Simulation summary

formula; space group; functional; theoretical density [g/cm^3]; nearest-neighbor distance averaged over all atoms [Å]; unit-cell edge length a [Å]; length of lattice vector c [Å]; avg. NN distance at the Mo site (14 neighbors) [Å]
Mo₄Ag; I4/mmm, tetragonal; GGA-PBEsol; 10.37; 2.673; 3.164; 15.74; 2.906